1. β-Ga2O3 (space group C2/m), vacancy of Ga, charge -2, spin 1/2, on the Ga site with 4 O at a mean 1.84 Å, about Cs symmetry, nucleus: Ga with 4 O at 1.83 to 1.87 Å, 4.29 Å from the atom with the most spin: HSE06 (remark: the state is in doubt; the isotropic part lacks core polarization) ⁶⁹Ga isotropic hyperfine coupling -4.13 MHz, ⁶⁹Ga anisotropic hyperfine parameter b (A∥ = a + 2b) 0.37 MHz
2. α-GaN, complex formed by germanium on the gallium site and a vacancy on the gallium sublattice, charge 0, spin 1, about C1 symmetry, nucleus: Ga with 4 N at 1.92 to 1.95 Å, 1.92 Å from the atom with the most spin, the lower in isotropic coupling's size of 2 such: PBEsol on HSE06 geometries (remark: the isotropic part lacks core polarization) ⁶⁹Ga isotropic hyperfine coupling -41.5 MHz, ⁶⁹Ga anisotropic hyperfine parameter b (A∥ = a + 2b) 0.81 MHz